Computed values

Crystal & Space group & Case & Functional & Remark & Result & lab value \\
\hline
GdKMo₂O₈ & P-1, triclinic & - & PBE+U & - & net magnetic moment μ 0.58 μB/atom & - \\
CrMoN2 & P3m1 & -3% uniaxial strain along [1-100], other dimensions held & TPSS & - & N(E) within ~0.4 eV of E_F 0.519 states/eV per atom; strain-induced change in total energy 15.27 meV per atom; uniaxial tensile stress (negative in compression) -18.22 GPa & - \\
Co₆Ga₂Mn₃Si & P-3m1, trigonal & - & DFT-PBEsol & - & N(E) within ~0.4 eV of E_F 0.488 states/eV per atom; maximum spin magnetic moment on a single atom 2.739 μ_B & - \\
InS₆Sb₃ & R3m, rhombohedral & - & PBE+D3(BJ) & - & lattice constant a 3.868 angstrom; length of lattice vector c 53.80 angstrom; density 4.806 g/cm³; average nearest-neighbor distance 2.670 angstrom; smallest first-neighbour distance of antimony 2.649 angstrom; maximum first-shell Sb–neighbour separation r_max 2.875 angstrom & - \\
GaLuSn & Imma, orthorhombic & - & revPBE & - & V/N 24.2 Å3/atom & - \\
Ge₂Si & I4/mmm, tetragonal & - & DFT-r2SCAN & - & V/N 19.0 Å3/atom & - \\
Sb₂Te₃ & - & atomically thin sheet & r2SCAN+D3(BJ) & - & ionization potential (IP) 5.04 eV & - \\
CNNb₂ & R-3m, rhombohedral & under biaxial strain of +3.6% in the (0001) plane & DFT-PBE & - & N(E) within ~0.2 eV of E_F 0.448 states/eV per atom & - \\
VNbCSi & R3m & - & optB88-vdW & - & theoretical band gap 0.00 eV & - \\
ordered Si₀.₅Ge₀.₅ & Pm, monoclinic & - & GFN1-xTB (tight binding) & - & V/N 23.1 Å3/atom & - \\
LaLuO₃ & P3m1, trigonal & under biaxial strain of +3% in the (0001) plane, other dimensions fixed & HSE03 & - & theoretical E_g^dir 5.084 eV & unstrained LaLuO3 (perovskite, Pnma): optical gap = 5.6 eV \\
BaO₆SrZr₂ & Fm-3m, cubic & using the BaSrTi₂O₆ cell parameters & DFT-PBEsol & - & theoretical E_g^dir 3.394 eV & - \\
RuCo & R-3m & - & DFT-PBEsol & not the ground state & net magnetic moment μ 0.55 μB/atom & - \\
In₃PSb₂ & I-4m2, tetragonal & under biaxial strain of +1.5% in the (001) plane & PBE+D3(BJ) & - & strain-induced change in total energy 2.717 meV per atom; average in-plane stress (tensile positive) 0.887 GPa & - \\
HfTiS2Se2 & - & sheet, +2% biaxial strain in its plane & DFT-PBEsol & - & average nearest-neighbor distance 2.503 angstrom; distance between the outermost atomic planes 3.187 angstrom; smallest first-neighbour distance of selenium 2.572 angstrom; maximum first-shell Se–neighbour separation r_max 2.644 angstrom & - \\
FeNi₃ & R-3m, rhombohedral & under biaxial strain of +1.5% in the (0001) plane & DFT-PBEsol & - & out-of-plane strain normal to (0001) -0.791 % & - \\